DFT results

Compound; System; Functional; Remark; Change in apparent activation energy relative to the clean surface, both measured from the gas phase [eV]
surface reaction *HF → *F + *H on the Mo(321) surface already carrying 10.8 fluorine atoms per nm²; lateral cell area: 1.11 nm²; rev-vdW-DF2; "this method missed its lab check on clean surfaces' barriers; the barrier may be too high, as the path starts above the reactants' lowest state; it binds differently on the clean surface"; 0.86
reaction Ru(EtCp)(dmpd)* + O* → Ru(CH3C(CH)CHC(CH2)CH3)(EtCp)* + OH* on Ru(0001) precovered with 5.0 O per nm²; 1.59 nm² cell, dmpd: 2,4-dimethylpentadienyl; optB88-vdW//rev-vdW-DF2; "the same calculation in rev-vdW-DF2 missed its lab check on clean surfaces' barriers; the clean surface's cell may differ in width"; 0.57
reaction Ir(MeCp)(chd)* → Ir(cyclo[CH2CHCHCHCHCH])(MeCp)* + H* on Ir(111) precovered with 5.6 NH per nm²; 1.61 nm² cell, chd: 1,3-cyclohexadiene; RPBE//rev-vdW-DF2; "the layer has a lower arrangement that the search missed; the search may have missed a lower arrangement of the layer; it binds differently on the clean surface"; 1.40
reaction Rh(acac)(CO)2* → Rh(acac)(CO)* + CO* on Rh(111) precovered with 10.2 Si per nm²; 1.57 nm² cell, acac: acetylacetonate; r2SCAN+rVV10//rev-vdW-DF2; "the same calculation in rev-vdW-DF2 missed its lab check on clean surfaces' barriers; the slab's lower magnetic state isn't used; it binds differently on the clean surface"; 0.90
H loss from SiH4* to form SiH3* and H* on the Si-terminated (112) facet of tetragonal-phase MoSi2 already carrying 16.9 Si adatoms per nm²; lateral cell area: 1.24 nm²; optB88-vdW//rev-vdW-DF2; "the same calculation in rev-vdW-DF2 missed its lab check on clean surfaces' barriers; the layer has a lower arrangement that the search missed; the surface itself rearranges; counts from the reactant's rearranged layer; it binds differently on the clean surface"; -0.22
reaction HCl* → Cl* + H* on Al-terminated θ-CuAl2(001) precovered with 9.6 Cl per nm²; lateral cell area: 1.46 nm²; optB88-vdW//rev-vdW-DF2; "the same calculation in rev-vdW-DF2 missed its lab check on clean surfaces' barriers; the layer has a lower arrangement that the search missed; the surface itself rearranges; may include a further rebuilding of the surface; the clean surface's value is doubtful"; 0.31
the reaction Ni(PF3)4* → Ni(PF3)3* + PF3* on Ni/Si-terminated NiSi(111) precovered with 13.0 Si per nm²; 1.54 nm² cell; RPBE//rev-vdW-DF2; "the surface itself rearranges; the search may have missed a lower arrangement of the layer; the clean surface was searched harder than the layer; the clean surface's cell may differ in width; it binds differently on the clean surface"; -0.44
the reaction AlH(CH3)2* → Al(CH3)2* + H* on Al/Ni-terminated NiAl(110) precovered with 8.5 CO per nm²; 0.94 nm² cell; rev-vdW-DF2; "this method missed its lab check on clean surfaces' barriers; it binds differently on the clean surface"; 1.07